PBEsol + Landauer transport run on P at the Σ5 (310)[001] symmetric tilt grain boundary in fcc Cu, Cu-site substitution, solute areal density 2.47 nm⁻² (remark: the same calculation in r2SCAN missed its lab check on pure metals' clean boundaries; may not be converged) finished: excess specific resistance relative to the clean boundary = 0.176 fΩ m², specific resistance = 0.327 fΩ m², R̄ = 27.3 %, area-normalised Landauer conductance, G/A = 0.8336 ×10¹⁵ S/m²